DFT results

B2GP-PLYP-D3(BJ)//ωB97X-D3(BJ) run on gas-phase dissociative ionization e⁻ + SnMe3(SiCl3) → SnMe2(SiCl3)⁺ + CH3 + 2 e⁻ (remark: not checked against measurements) finished: thermodynamic threshold energy at 0 K = 9.62 eV
transition-state theory on rev-vdW-DF2//r2SCAN+rVV10 run on amorphous Ta2O5 with 4.7 OH per nm², reaction O-H* + Ru(PhEt)(Et-chd) → O-Ru(PhEt)(Et-chd·H)* (Ru(PhEt)(Et-chd) = (1-ethyl-1,4-cyclohexadiene)(ethylbenzene)ruthenium), 1.27 nm² cell, gas at 10 Pa (remark: this method missed its lab check on sticking probabilities; a lower path may exist; a structure isn't fully relaxed; one patch of a glass that a learned potential made; the path runs on past a lower product; the slab has a lower form; with estimated vibrations) finished: log kb (base 10, backward reaction, s⁻¹) at 250 °C = 12.0
r2SCAN ΔSCF on r2SCAN+rVV10 geometries run on a-SiO₂ (4.1 Si-CH₃/nm²), C atom (in C2H5; bonded to 3 H and C) of reacted AlEt3 (split into C4H10Al (on O) and C2H5 (on Si)), coverage = 0.69/nm2 (remark: not checked against measurements; one small patch, and a learned potential made the glass; other products may be lower) finished: C 1s XPS chemical shift vs. C bonded to 3 H and one C in gaseous triethylaluminium = -0.31 eV, initial-state part of the C 1s shift (relative to C bonded to 3 H and C in gaseous AlEt3) = 0.43 eV, final-state (screening) part of the C 1s shift (relative to C bonded to 3 H and C in gaseous AlEt3) = -0.74 eV
PBE0-D3(BJ)//ωB97X-D3(BJ) run on gas-phase dissociative ionization e⁻ + AlCl2(NMe2) → AlCl(NMe2) + Cl⁺ + 2 e⁻ (remark: not checked against measurements) finished: thermodynamic threshold energy at 0 K = 17.94 eV
harmonic transition-state theory on optB88-vdW//rev-vdW-DF2 run on cyclo[C(CHCH₃)CHCHCHCH]* + O* → cyclo[C(CHCH₂)CHCHCHCH]* + OH* on Ru(101̄1) (remark: the same calculation in rev-vdW-DF2 missed its lab check on barriers) finished: log10 of the forward rate constant in s⁻¹ at 200 °C, per site at unit coverages = 0.3, log10 of the forward rate constant in s⁻¹ at 300 °C, per site at unit coverages = 2.5, log10 of the forward rate constant in s⁻¹ at 400 °C, per site at unit coverages = 4.0, log10 of the backward rate constant in site⁻¹ s⁻¹ at 300 °C and unit coverages = 3.7
HSE06 on r2SCAN+rVV10 geometries run on ZrO₂ (polar orthorhombic Pca2₁) doped with Ca on 3.12% of the cation sublattice and charge-balanced by vacancies on 1.56% of O sites, (111) film, +2% biaxial strain, one Zr₃₁CaO₆₃ SQS, lowest-barrier unconstrained switching path found, 32 f.u. (remark: not checked against measurements) finished: energy barrier to polarisation reversal, ΔEb = 13.6 meV per formula unit
LDA on r2SCAN+rVV10 geometries run on free-standing (001) slab of polar orthorhombic (Pca21) Hf₀.₅Zr₀.₅O₂ with 6 cation layers, polar axis c, Hf and Zr in alternate planes, 1×2 cell, with 2 × (OH⁻ added on the positive face and H⁺ added on the negative face), doped with 1 Ti for Hf per 53 Å² cell, dopants in the outermost cation layer at the polarization's negative face (remark: the same calculation in r2SCAN+rVV10 missed its lab check) finished: dopant segregation energy from the center of the film (negative when segregation is favored) = -0.645 eV per Ti
r2SCAN+rVV10 on rescaled rev-vdW-DF2 geometries run on substitutional Sb at a site 1.2 Å below the Rh(110) surface (remark: the same calculation in rev-vdW-DF2 missed its lab check on pure metals) finished: formation energy of substitutional Sb at the Rh site relative to SbH₃(g) − 3/2 H₂(g) and Rh(s) = -2.68 eV, E_seg (vs. equivalent site 5.2 Å deep, negative when this site is preferred) = -0.80 eV
harmonic transition-state theory on r2SCAN+rVV10//rev-vdW-DF2 run on dissociation of adsorbed CH₃Cl into adsorbed CH₃ and an adsorbed Cl atom on Al-terminated γ-TiAl(110) (remark: the same calculation in rev-vdW-DF2 missed its lab check on barriers; the energy of spin polarization is rev-vdW-DF2's; the program warned about an electronic state; the slab's lower magnetic state isn't used) finished: log₁₀ of the forward rate constant kf (s⁻¹) at 200 °C = 3.1, log₁₀ of the forward rate constant kf (s⁻¹) at 300 °C = 4.7, log₁₀ of the forward rate constant kf (s⁻¹) at 400 °C = 5.9, log10 of the backward rate constant in site⁻¹ s⁻¹ at 300 °C and unit coverages = -6.8, log10 of the reaction probability per gas-surface collision at 300 °C = -6.9
ωB97X-D3(BJ) run on gaseous WHF2⁻, triplet, anion of: difluorohydridotungsten (remark: a ground state's spin is unsure) finished: harmonic frequency ω_1 (of 6 modes, lowest first) = 76 cm⁻¹, harmonic frequency ω_2 (of 6 modes, lowest first) = 133 cm⁻¹, harmonic frequency ω_3 (of 6 modes, lowest first) = 550 cm⁻¹, harmonic frequency ω_4 (of 6 modes, lowest first) = 567 cm⁻¹, harmonic frequency ω_5 (of 6 modes, lowest first) = 649 cm⁻¹, harmonic frequency ω_6 (of 6 modes, lowest first) = 1856 cm⁻¹
r2SCAN+rVV10 run on AlMeCl2 adsorbed on amorphous Al2O3 with 7.2 OH per nm², molecular adsorption, coverage 0.90 nm⁻² (remark: one small patch, and a learned potential made the glass; the surface is metastable, as it has a lower form) finished: slab deformation energy = 0.67 eV, adsorbate contribution to the deformation energy = 0.59 eV, interaction term of the adsorption energy, with adsorbate and surface in their deformed geometries = -3.74 eV, change in nonlocal dispersion energy on adsorption = -0.31 eV
HSE06 on r2SCAN geometries run on amorphous Ga-Zn oxide (Ga:Zn = 1:5), Zn atom (bonded to 4 O; 3.72 Å from the defect) (the higher in coupling of 2 such) at an O vacancy holding two H (charge +2; as one H on metal and a hydroxyl; the missing O was bonded to 2 Ga and 1 Zn; nearest metals Ga at 1.4 Å, Zn at 1.9 Å, Ga at 2.3 Å, Zn at 3.6 Å and Zn at 3.6 Å) (remark: such values missed their lab check; a learned potential made the glass; includes a lasting rearrangement of the glass; the sign means little, as η is near 1) finished: ⁶⁷Zn C_Q = -16.5 MHz
PBEsol ΔSCF on r2SCAN+rVV10 geometries run on amorphous InGaZnO4 with 6.9 OH per nm², C atom (in CH3Ga; bonded to 3 H and Ga) of the adsorbed product of the step O-H* + O-GaMe2* → (O)2GaMe* + CH4 (earlier: GaMe3 binds at O-H and loses Me as CH4), coverage 0.86 per nm² (remark: not checked against measurements; one small patch, and a learned potential made the glass; the surface is metastable, as it has a lower form; the product may have lower forms) finished: chemical shift ΔEb of the C 1s core level relative to C with 3 H and one Ga as bonded neighbours in an isolated Ga(CH3)3 molecule = -0.48 eV
scalar-relativistic LDA run on two-atom system of uncharged V and Lu in free space, lowest state found, classical two-body scattering using the repulsive portion of V(R), COM collision energy (remark: not checked against measurements) finished: MTCS at 100 eV = 3.86 Å², MTCS at 300 eV = 2.51 Å², MTCS at 1000 eV = 1.45 Å², MTCS at 3000 eV = 0.782 Å²
PBE0-D3(BJ)//ωB97X-D3(BJ) run on polar dissociation of an isolated ReO₃Cl molecule to ReO₃⁺ and Cl⁻ by electron impact (remark: not checked against measurements) finished: thermodynamic threshold energy at 0 K = 11.30 eV
r2SCAN on r2SCAN+rVV10 geometries run on free-standing GeO₂(110) thin film (rutile, P42/mnm, 4 cation layers), 2×1 in-plane cell, uptake of 4 H₂O per face per 36 Å² (remark: not checked against measurements) finished: total energy minus the energies of bulk rutile (P42/mnm) and isolated H₂O at 0 K = -199.9 meV per cation